DFT results

Task: estimate the r2SCAN result for Tm2Al3Si2 in C2/m.
Answer: real permittivity ε′ at 633 nm 4.7 and imaginary part of the dielectric function at 633 nm 29

Task: estimate the r2SCAN+rVV10 result for LuSeAt in Pmmn.
Answer: E_form -1.72 eV per atom

Q: What does r2SCAN+U give for K3NiBrF6 in P4/mbm?
A: The nearest-neighbour bond length d(Ni–F) is 1.78 Å, the nearest-neighbour bond length d(K–F) is 2.79 Å and the nearest-neighbour bond length d(K–Br) is 3.01 Å.

Task: estimate the r2SCAN + SOC result for α-trizinc diphosphate.
Answer: energy separation of the spin-split valence bands 0.00 meV, spin-splitting parameter α of the valence band 0.00 eV Å, spin-orbit-induced spin splitting in the conduction band 0.00 meV and conduction-band spin-splitting coefficient α 0.00 eV Å

Q: What does r2SCAN give for CaNb2S4 in Pbcm?
A: The mean Bader effective charge Q_B of Ca is 1.52 e, the mean Bader effective charge Q_B of Nb is 1.53 e and the mean Bader effective charge Q_B of S is -1.14 e.

Q: What does r2SCAN give for La2CoCuZn in P21/m?
A: The mean La Bader volume is 24.5 Å^3, the mean Co Bader volume is 18.4 Å^3, the mean Cu Bader volume is 22.8 Å^3 and the mean Zn Bader volume is 18.0 Å^3.

Task: estimate the r2SCAN result for SrNi4P2 in Cmmm.
Answer: calculated E_g 0.00 eV

Task: estimate the r2SCAN result for EuCrOsO6 in P-31c.
Answer: site-projected magnetic moment of Eu 6.26 Bohr magnetons, site-projected magnetic moment of Cr 2.15 Bohr magnetons, site-projected magnetic moment of Os 1.01 Bohr magnetons and site-projected magnetic moment of O 0.05 Bohr magnetons